cadmium hafnium tin oxide Cd$_{2}$HfSnO$_{6}$ (I4/m) by RPBE (remark: doubtful: it includes the strain energy of another functional's geometry) → energy of formation -1.68 eV per atom
strontium vanadium oxide Sr$_{3}$VO$_{4}$ (Pm$\bar{3}$m) by vdW-DF-C09 → energy of formation -2.60 eV per atom
ordered Sn$_{0.625}$Ge$_{0.375}$O (Cm) by r2SCAN+rVV10 → energy of formation -1.24 eV per atom
strontium aluminum silicide SrAl$_{2}$Si$_{2}$ (P$\bar{3}$m1) by GGA-PBEsol → energy of formation -0.30 eV per atom
CoCuAl$_{2}$ intermetallic (P4/mmm) by GGA-PBE (remark: doubtful: it includes the strain energy of another functional's geometry) → energy of formation -0.38 eV per atom
ScTaO4 (Cmc21) by r2SCAN meta-GGA → energy of formation -3.36 eV per atom
barium lead titanium oxide BaPbTi$_{2}$O$_{6}$ (Pmm2) by GGA-PBE → energy of formation -2.73 eV per atom
bismuth lead niobium oxide BiPb$_{2}$NbO$_{6}$ (P4/mmm) by GGA-PBEsol → energy of formation -1.48 eV per atom
scandium bismuth aluminum oxide ScBi$_{2}$AlO$_{6}$ (R3) by GGA-PBE → energy of formation -2.06 eV per atom
mercury gallium sulfide HgGaS$_{2}$ (P$\bar{6}$m2) by PET-OMAD-S+D3(BJ) (machine-learned potential) → energy of formation -0.26 eV per atom
TlSe-type KInS$_{2}$ by MACE-MPA-0 (machine-learned potential) → energy of formation -0.92 eV per atom
YGaO3 (C2/m) by DFT-LDA (remark: doubtful: it includes the strain energy of another functional's geometry) → energy of formation -2.91 eV per atom
La2Al3Sn (Pmm2) by GGA-PBEsol → energy of formation -0.55 eV per atom
In5PAs2Sb2 (Imm2) by GGA-PBE → energy of formation -0.17 eV per atom
HfMoCN (P3m1) by GGA-PBE → energy of formation -0.62 eV per atom
molybdenum cobalt silicide MoCoSi (F$\bar{4}$3m) by DFT-LDA → energy of formation -0.30 eV per atom
InSbSe$_{2}$ (P3m1) by AM05 → energy of formation -0.11 eV per atom
TiSiO$_{4}$ (F$\bar{4}$3m) by GGA-PBE → energy of formation -2.85 eV per atom
Zn5SeTe4 (R3m) by DFT-LDA → energy of formation -0.30 eV per atom
PbPS$_{3}$ (P2$_{1}$/c) by PET-OMat-S (machine-learned potential) → energy of formation -0.45 eV per atom
AgScSTe (P1) by PET-OMat-S (machine-learned potential) → energy of formation -0.89 eV per atom
TiNb2CN2 (P-3m1) by MACE-MPA-0 (machine-learned potential) → energy of formation -1.10 eV per atom
ordered ZnSe$_{0.4}$Te$_{0.6}$ (R3m) by GGA-PBE → energy of formation -0.62 eV per atom
niobium titanium oxide NbTi$_{3}$O$_{8}$ (P6$_{3}$mc) by MACE-MPA-0 (machine-learned potential) → energy of formation -3.00 eV per atom
zirconium carbide Zr$_{3}$C (P6$_{3}$22) by r2SCAN meta-GGA (remark: doubtful: it includes the strain energy of another functional's geometry) → energy of formation -0.48 eV per atom
NbSnS4 (P2/m) by PBE+D3(BJ) → energy of formation -0.78 eV per atom
cesium magnesium bismuth hydride CsMgBiH$_{6}$ (P3m1) by r2SCAN+D3(BJ) → energy of formation 0.07 eV per atom
MnFePtPd$_{5}$ intermetallic (Pmmm) by GGA-PBEsol (remark: doubtful: it includes the strain energy of another functional's geometry) → energy of formation -0.15 eV per atom
α-LiGaO$_{2}$ (R$\bar{3}$m) by DFT-LDA → energy of formation -2.28 eV per atom
strontium aluminum niobium oxide Sr$_{2}$AlNbO$_{6}$ (P4/mmm) by MACE-MPA-0 (machine-learned potential) → energy of formation -3.06 eV per atom
barium zirconium niobium oxide Ba$_{2}$ZrNbO$_{6}$ (Fm$\bar{3}$m) by AM05 (remark: doubtful: it includes the strain energy of another functional's geometry) → energy of formation -3.02 eV per atom
V$_{2}$S$_{2}$SeTe (P3m1) by r2SCAN meta-GGA (remark: doubtful: it includes the strain energy of another functional's geometry) → energy of formation -0.78 eV per atom